Simulation summary

(OH + H)/Si(100)-(2×1) at one pair per dimer with all OH along the same edge of the row, reaction O-H* + SiH2Cl2 → O-SiH2Cl* + HCl (first ligand exchange), simulation cell of area 1.18 nm² by transition-state theory on r²SCAN+rVV10 (remark: this method missed its lab check on barriers) -> common logarithm of the reaction rate in s⁻¹ per open site under 1 Torr of reactant gas at 100 °C -0.4, common logarithm of the reaction rate in s⁻¹ per open site under 1 Torr of reactant gas at 200 °C -0.3, common logarithm of the reaction rate in s⁻¹ per open site under 1 Torr of reactant gas at 300 °C -0.2, common logarithm of the reaction rate in s⁻¹ per open site under 1 Torr of reactant gas at 400 °C -0.1, log10 k for the surface reaction of the adsorbed reactant (k in s⁻¹, 100 °C) 5.8, log10 k for the surface reaction of the adsorbed reactant (k in s⁻¹, 200 °C) 7.0
H-covered Si(001)-2×1, with one Ge atom just under the site, reaction Si3H8(g) + H* → SiH3* + Si2H6(g) (exchange with a surface group; the molecule's Si atom gives one of its own H atoms to the leaving group, and takes the surface's) at a surface Si atom, 2.36 nm² cell by transition-state theory on ωB97M-V//r²SCAN+rVV10 (remark: not checked against measurements; a higher saddle may lie on the way; a lower path may exist) -> common logarithm of the barrier-crossing frequency per free site, in s⁻¹, from the gas at 1 Torr and 400 °C -9.3, common logarithm of the barrier-crossing frequency per free site, in s⁻¹, from the gas at 1 Torr and 600 °C -6.9, common logarithm of the barrier-crossing frequency per free site, in s⁻¹, from the gas at 1 Torr and 800 °C -5.3, common logarithm of the barrier-crossing frequency per free site, in s⁻¹, from the gas at 1 Torr and 1000 °C -4.2, log10 k (s⁻¹) for barrier crossing from the adsorbed state, 400 °C -1.6, log10 k (s⁻¹) for barrier crossing from the adsorbed state, 600 °C 1.6